Simulation summary

According to r2SCAN+rVV10, the reaction O-H* + Ru(EtCp)2 → O-Ru(EtCp)* + EtCpH (Ru(EtCp)2 = bis(ethylcyclopentadienyl)ruthenium) at a full inhibitor layer of 2,2,6,6-tetramethyl-3,5-heptanedione (enol) (bound by Hthd + OH* → C11H19O2* + H2O; 1.4 per nm²) on amorphous SiO2 surface with an OH density of 4.1 nm⁻² (1.45 nm² supercell) (remark: one patch of a glass that a learned potential made; the reference layer relaxed to a lower form; the slab has a lower form) has a reacting H-C distance at the transition state of 1.17 Å, a reacting Ru-O distance at the transition state of 2.82 Å, a reacting O-H distance at the transition state of 1.63 Å, a reacting Ru-C distance at the transition state (shortest of 5) of 2.17 Å and a reacting Ru-C distance at the transition state (longest of 5) of 2.40 Å.